First-principles data

At the r2SCAN+rVV10 level, the etch step (*Si)2(*SiI)SiI + HI(g) → (*Si)2SiI2 + *SiHI (HI breaking the Si-Si dimer bond) on (2×1)-reconstructed Si(100) carrying one I on every dimer atom (1.18 nm² cell) (remark: includes the strain of a crowded layer) shows a d_Si-I (new bond, product) of 2.51 Å and a d_Si-H (new bond, product) of 1.54 Å.